Calculations on a perovskite (BaZrO3)_8 cell with Y occupying 2 of the Ba positions and 1 more left vacant (lowest-energy config. found, stress = 0, s.g. Pmm2) with r2SCAN+rVV10 (remark: not checked against measurements) yield a normalised weight w_O at the valence band edge of 0.96, a proportion of the conduction band edge derived from zirconium states of 0.83, a proportion of the conduction band edge derived from oxygen states of 0.10 and a proportion of the conduction band edge derived from barium states of 0.05.
Calculations on BaZrO3 (perovskite, 8 f.u. cell, 6 Sn in place of Zr) (one special quasirandom structure, stress-free, space group P4/mmm) with r2SCAN+rVV10 (remark: not checked against measurements) yield a normalised weight w_O at the valence band edge of 0.99, a proportion of the conduction band edge derived from tin states of 0.53, a proportion of the conduction band edge derived from oxygen states of 0.39 and a proportion of the conduction band edge derived from zirconium states of 0.08.
With PBEsol, we obtain for TiO2 (anatase, 8 f.u.) with 2 of the Ti sites occupied by Er and 1 of the O sites vacant (most stable of the configurations tested, unstressed, P1 space group) (remark: not checked against measurements; the anatase cell is probably only metastable; 4f levels left out) a normalised weight w_O at the valence band edge of 0.91, a normalised weight w_Ti at the valence band edge of 0.06, a proportion of the conduction band edge derived from titanium states of 0.94 and a proportion of the conduction band edge derived from oxygen states of 0.05.
Calculations on the 8-formula-unit perovskite SrZrO3 cell containing 1 Mg in place of Zr and 1 vacant O site (most stable of the configurations tested, unstressed, P1 space group) with r2SCAN+rVV10 (remark: not checked against measurements) yield a normalised weight w_O at the valence band edge of 0.94, a proportion of the conduction band edge derived from oxygen states of 0.38, a proportion of the conduction band edge derived from strontium states of 0.35 and a proportion of the conduction band edge derived from zirconium states of 0.23.
Calculations on perovskite BaTiO3 with 2 Gd for Ba and 1 Ba vacancy in 8 formula units (lowest arrangement found, stress-free, space group P4mm) with r2SCAN+rVV10 (remark: not checked against measurements; functionals give different forms of the perovskite cell; 4f levels left out) yield a normalised weight w_O at the valence band edge of 0.98 and a proportion of the conduction band edge derived from titanium states of 0.97.
With r2SCAN+rVV10, we obtain for B1 MgO in which 1 Mg atoms are replaced by Ti and 2 more by Li, in 16 formula units (energetically most favorable arrangement found, stress-free cell (I4/mmm)) (remark: not checked against measurements) a normalised weight w_O at the valence band edge of 0.98, a proportion of the conduction band edge derived from titanium states of 0.86 and a proportion of the conduction band edge derived from oxygen states of 0.13.
With r2SCAN+rVV10, we obtain for TiO2 in the rutile structure with Ti partially replaced by Zn and W (1 and 1, respectively, in 16 formula units) (lowest-energy configuration found, zero stress, space group Fmm2) (remark: not checked against measurements) a normalised weight w_O at the valence band edge of 0.97, a proportion of the conduction band edge derived from titanium states of 0.94 and a proportion of the conduction band edge derived from oxygen states of 0.05.
Calculations on perovskite CaTiO3 with 2 K for Ca and 2 Ta for Ti per 8 formula units (single SQS, unstressed, space group Cc (No. 9)) with r2SCAN+rVV10 (remark: not checked against measurements) yield a normalised weight w_O at the valence band edge of 0.96, a proportion of the conduction band edge derived from titanium states of 0.82 and a proportion of the conduction band edge derived from tantalum states of 0.12.
Calculations on Be-doped rock-salt MgO (12 Be replacing Mg in 16 formula units) (energetically most favorable arrangement found, stress-free cell (C2/m)) with r2SCAN+rVV10 (remark: not checked against measurements; the rock-salt cell is probably only metastable; the structure is a saddle, not a minimum) yield a normalised weight w_O at the valence band edge of 0.96, a proportion of the conduction band edge derived from oxygen states of 0.49, a proportion of the conduction band edge derived from beryllium states of 0.39 and a proportion of the conduction band edge derived from magnesium states of 0.12.